Calculated properties

According to DFT (r2SCAN), the (010) surface plane of Li2VO3 (space group Cc, #9) (12.7 Å thick) has a net magnetic moment of 0.17 μB/atom.
At the hybrid DFT (HSE06) level, TiGeSi2C2Sn2 (space group P3m1, #156) shows a net magnetic moment of 0.30 μB/atom.
According to DFT (PBEsol), the (100) surface plane of monoclinic sodium nickel dioxide (5.0 Å thick) has a net magnetic moment of 0.25 μB/atom.
According to WC, the (11-20) surface of FeMnSSe (space group R3m) (5.2 Å film) has a net magnetic moment of 1.34 μB/atom.